Calculated properties

| crystal | space group | system | functional | result |
|---|---|---|---|---|
| Cs2H2FCl3 | Fmm2 | +2.4% uniaxial strain along [100], other dimensions held | HSE06 | calculated band gap 6.04 eV |
| titanium molybdenum nitride Ti3Mo3N4 | P4mm | - | PBEsol | formation energy -1.17 eV/atom |